DFT results

## InAl<sub>2</sub>N<sub>3</sub> in P3m1
PET-OMat-S (machine-learned potential) results
volume per atom: 12 Å^3/atom

## Li<sub>2</sub>SnGeSeS<sub>3</sub> in Cm
PBEsol results
enthalpy of formation: -0.8 eV atom⁻¹

## Ba<sub>4</sub>P<sub>2</sub>O in Cmce, -1% biaxial strain in the (001) plane
r2SCAN results
strain energy: 1.219 meV per atom
mean in-plane normal stress in the tension-positive convention: -0.617 GPa

## MnSi2 in Fm-3m
PBEsol results
volume per atom: 13 Å^3/atom

## zinc-blende AlN, +3.6% shear strain between [001] and [110]
LDA results
strain energy: 7.834 meV per atom
shear stress component: 6.854 GPa

## InNiSn in P4<sub>2</sub>/mmc
PET-OMat-S (machine-learned potential) results
remark: without LO-TO splitting
ω<sub>max</sub>(Γ): 180 cm^-1

## Al<sub>3</sub>P<sub>2</sub>As in Imm2
PBEsol+D3(BJ) results
remark: doubtful
CBM effective mass: 0.31 m_0

## Ag<sub>2</sub>HgGeS<sub>3</sub>Te in Cm, -1.5% biaxial strain in the (001) plane
SevenNet-0 (machine-learned potential) results
min. optical phonon freq. at Γ (imag. as negative): 22.57 cm^-1

## V<sub>6</sub>CN<sub>2</sub> in P312, on the lattice of Ta6CN2
BEEF-vdW results
near-Fermi-level density of states (DOS, window half-width ≈ 0.2 eV): 0.851 states/eV per atom

## La<sub>3</sub>Y<sub>3</sub>Zn<sub>3</sub>Al<sub>2</sub>Ga in Imm2
r2SCAN+rVV10 results
remark: doubtful: it includes the strain energy of another functional's geometry
enthalpy of formation: -0.4 eV atom⁻¹

## FrLuSe<sub>2</sub> in R-3m
LDA+SOC results
remark: doubtful
CBM effective mass: 0.41 m_0

## TiVSi in P4/nmm, +2% uniaxial strain along [100]
MACE-MPA-0 (machine-learned potential) results
remark: without LO-TO splitting
ω<sub>max</sub>(Γ): 373 cm^-1

## Ni<sub>2</sub>AuPb in Fm-3m
r2SCAN results
enthalpy of formation: 0.2 eV atom⁻¹

## BaSr<sub>2</sub>CaSe<sub>4</sub> in P2/m, -1% uniaxial strain along [100]
PBEsol results
remark: without LO-TO splitting
ω<sub>max</sub>(Γ): 187 cm^-1

## BaSrCa<sub>2</sub>Au<sub>4</sub>Ag<sub>4</sub> in C2/m
r2SCAN results
ρ<sub>calc</sub>: 8.426 g cm⁻³
average nearest-neighbor distance: 2.934 Å
lattice constant a: 17.39 Å
cell length b: 4.756 Å
c-axis length: 8.244 Å
lattice angle β of the conventional cell: 118.2 deg

## CaZnO<sub>2</sub> in Cmcm
TPSS results
theoretical energy gap: 2.3 eV